Within PET-MAD-S 1.6+D3(BJ) (machine-learned potential), Fr4RbBr5 (Immm) (remark: doubtful: it relaxed to a cell whose proportions differ from the given one's by over 8%; without LO-TO splitting) is found to have a maximum zone-center phonon frequency (no LO-TO splitting) of 89 cm^-1. Within PET-OMat-S (machine-learned potential), Co3Zn (P4/mmm) (remark: without LO-TO splitting) is found to have a maximum zone-center phonon frequency (no LO-TO splitting) of 267 cm^-1. Ti3WNi2 (P4/mmm) was studied in PET-OMat-S (machine-learned potential) (remark: without LO-TO splitting), where its maximum zone-center phonon frequency (no LO-TO splitting) equals 287 cm^-1. AgBiSTe (P4/nmm) was studied in PBEsol (remark: without LO-TO splitting), where its maximum zone-center phonon frequency (no LO-TO splitting) equals 291 cm^-1. BaSiSe3 (C2/m) was studied in PET-OMAD-S (machine-learned potential) (remark: without LO-TO splitting), where its maximum zone-center phonon frequency (no LO-TO splitting) equals 459 cm^-1. HfZr2N (Cmc2_1) was studied in PBEsol (remark: without LO-TO splitting), where its maximum zone-center phonon frequency (no LO-TO splitting) equals 531 cm^-1. Within PET-OMat-S (machine-learned potential), Ru5Ni2 (R-3m) (remark: without LO-TO splitting) is found to have a maximum zone-center phonon frequency (no LO-TO splitting) of 238 cm^-1. Within PBEsol, SrPS4 (P-1) (remark: without LO-TO splitting) is found to have a maximum zone-center phonon frequency (no LO-TO splitting) of 608 cm^-1. Within PET-OMat-S (machine-learned potential), RuPd2NiGe2 (P42/nmc) (remark: without LO-TO splitting) is found to have a maximum zone-center phonon frequency (no LO-TO splitting) of 285 cm^-1. Within PET-MAD-S 1.6 (machine-learned potential), Ag2Cu7Al3 (Imm2) (remark: without LO-TO splitting) is found to have a maximum zone-center phonon frequency (no LO-TO splitting) of 294 cm^-1. SrVZnF6 (P312) was studied in PET-OMat-S (machine-learned potential) (remark: without LO-TO splitting), where its maximum zone-center phonon frequency (no LO-TO splitting) equals 418 cm^-1. Ca3Ir2Zn3 (Cmcm) was studied in MACE-MPA-0 (machine-learned potential) (remark: without LO-TO splitting), where its maximum zone-center phonon frequency (no LO-TO splitting) equals 211 cm^-1.